DFT-PBEsol run on Sb diffusion along the coincidence interface of Ru(0001) with Ti-terminated TiN(111), matched at 16:13 surface cells, rotated by 13.9°, TiN strained by 0.3% and 0.3% (remark: the same calculation in r2SCAN missed its lab check; an idealized interface) finished: migration barrier of the pair of substitutional Sb and a vacancy on Ru sites (along [2-1-10]) = 2.53 eV, migration barrier of the pair of substitutional Sb and a vacancy on Ru sites (along [01-10]) = 2.53 eV